Calculated properties

bare Mo(110), surface Mo atom (bonded to H and 10 Mo, and to C of the adsorbate; 0.1 Å above the adsorbate-free surface's top heavy atom; one of 2 alike) beside reacted SiH2(NEt2)2 (split into C8H21N2Si (on Mo) and H (on Mo)), coverage 0.65 per nm²; r2SCAN+rVV10 (remark: other products may be lower); molybdenum–hydrogen bond length: 1.99 Å; length of the shortest molybdenum–molybdenum bond: 2.68 Å; d_max(Mo–Mo): 3.19 Å; Mo–C(ads) bond length: 2.46 Å